| Crystal | Space group | Theory | Result |
|---|---|---|---|
| monoclinic CuCo(PO4)2 | P21/m | r2SCAN+U | volume 11.9 Å³ per atom |
| monoclinic Ba2AgGaN | P21/m | r2SCAN+rVV10 | mean Bader basin volume (Ba) 29.5 Å³; mean Bader basin volume (Ag) 36.0 Å³; mean Bader basin volume (Ga) 21.5 Å³; mean Bader basin volume (N) 19.1 Å³ |
| hexagonal Nb2PtAl3 | P63/mmc | DFT-r2SCAN | electrons per atom (filled shells, Nb 4d) 4.3; band centre from the Fermi level (filled shells, Nb 4d) -1.88 eV; electrons per atom (filled shells, Pt 5d) 8.9; band centre from the Fermi level (filled shells, Pt 5d) -4.47 eV; electrons per atom (filled shells, Al 3p) 2.3; band centre from the Fermi level (filled shells, Al 3p) -3.82 eV |
| BiMnCr2O8 | Cmmm | r2SCAN+U | bulk modulus 210 GPa |